Task: estimate the PBEsol result for a neutral missing C atom (next to 4 Nb and 2 Ta) in tantalum niobium carbide (TaNb3C2) [Pmn21] (24-atom supercell, referenced to the pure elements).
Answer: defect formation energy 3.17 eV

Task: estimate the HSE06 result for a neutral missing Te atom (site 3 of 3) in CdPb5Se3Te3 [P3m1] (supercell of 36 atoms).
Answer: calculated widest gap in the density of states around EF 0.672 eV and calculated electronic gap between occupied and empty levels 0.672 eV

Task: estimate the HSE03+SOC result for a (110) slab of LaY4Al5 intermetallic [P4/mmm] (d_slab = 10.2 Å) (remark: doubtful: it includes the strain energy of another functional's geometry).
Answer: surface formation energy 1.07 J m-2

Task: estimate the LDA result for Zn at the Sn position in Cu3Au-type Ni3Sn (site fraction 1/8) (remark: doubtful: it includes the strain energy of another functional's geometry).
Answer: energy of substitution 0.46 eV

Task: estimate the AM05 result for scandium nickel gallium silicide (Sc4Ni4Ga3Si) [P2/m].
Answer: electronic DOS in a window of about ±0.4 eV centered on the Fermi energy 0.764 states/eV per atom

Task: estimate the OFR2 result for a (001) slab of CaIrGaAl intermetallic [C2/m] (d_slab = 21.3 Å).
Answer: electronic DOS in a window of about ±0.2 eV centered on the Fermi energy 0.549 states/eV per atom

Q: What does LDA give for a (110) slab of Nb2WMo intermetallic [Fm-3m] (d_slab = 4.5 Å) (remark: doubtful: it includes the strain energy of another functional's geometry)?
A: The surface formation energy is 3.16 J m-2.

Q: What does PBEsol give for the (010) surface of Cu2SnTe3 [Imm2] (19.3 Å film)?
A: The electronic DOS in a window of about ±0.2 eV centered on the Fermi energy is 0.114 states/eV per atom.

Q: What does PBEsol give for Mn4GaAl5 intermetallic [C2/m]?
A: The magnetization M is 0.81 μB/atom.

Q: What does rVV10 give for niobium molybdenum selenide (NbMo2Se6) [Cm]?
A: The atomic volume is 21.6 Å³/atom.

Task: estimate the MS2 result for Pd3Cd intermetallic [Pm-3m].
Answer: electronic DOS in a window of about ±0.4 eV centered on the Fermi energy 0.856 states/eV per atom

Task: estimate the HISS result for a (100) slab of beryllium silver tin sulfide (BeAg2SnS4) [I-42m] (d_slab = 10.5 Å).
Answer: calculated smallest direct gap 2.058 eV

Task: estimate the PBEsol result for a neutral missing Sn atom (site 3 of 3) in Ba2Ir3AgSn4 intermetallic [P-4m2] (supercell of 30 atoms).
Answer: electronic DOS in a window of about ±0.4 eV centered on the Fermi energy 0.611 states/eV per atom

Q: What does PBEsol give for Mg at the Ag position in WPt6Ag intermetallic [P4/mmm] (site fraction 1/4)?
A: The energy of substitution is -2.22 eV.

Task: estimate the PBEsol result for Hf2ZrIn3 intermetallic [Cmmm].
Answer: ΔHf -0.28 eV per atom

Q: What does HSE12 give for AsBaCaP [P3m1]?
A: The calculated band gap is 0.99 eV.

Task: estimate the PBEsol result for the (010) surface of Y6ZnSe5 [C2/m] (6.1 Å film).
Answer: surface formation energy 1.02 J m-2

Task: estimate the r²SCAN result for a (100) slab of lanthanum zinc rhodium germanide (LaZnRhGe2) [I-4m2] (d_slab = 8.3 Å).
Answer: mean nearest-neighbour distance 2.575 Å, vertical distance between the film's topmost and bottommost nuclei 6.838 Å and shortest interatomic distance 2.453 Å

Task: estimate the SG4 result for a (10-11) slab of Ta2W3 intermetallic [R-3m] (d_slab = 15.0 Å).
Answer: electronic DOS in a window of about ±0.2 eV centered on the Fermi energy 0.648 states/eV per atom

Task: estimate the optB88-vdW result for B8 aluminum arsenide.
Answer: electronic DOS in a window of about ±0.4 eV centered on the Fermi energy 0.221 states/eV per atom

Q: What does PBEsol give for Zn at the Hg position (site 2 of 4) in Cd3Hg4STe6 [P1] (site fraction 1/8)?
A: The energy of substitution is -0.50 eV.

Q: What does PBEsol give for a (11-20) slab of iron [P6/mmm] (d_slab = 5.7 Å) (remark: doubtful)?
A: The mean nearest-neighbour distance is 2.308 Å, the vertical distance between the film's topmost and bottommost nuclei is 4.069 Å and the shortest interatomic distance is 2.266 Å.

Q: What does r2SCAN+D3(BJ)-ATM give for a neutral Nb vacancy in TiMo2NbC4 [P-1] (32-atom cell)?
A: The electronic DOS in a window of about ±0.4 eV centered on the Fermi energy is 0.324 states/eV per atom.

Task: estimate the PBEsol result for Co2PtNi8 intermetallic [C2/m].
Answer: longitudinal wave velocity of the polycrystalline aggregate 5.948 km s⁻¹, shear sound speed (polycrystalline) 3.189 km s⁻¹ and Debye temperature derived from elastic moduli 478.7 K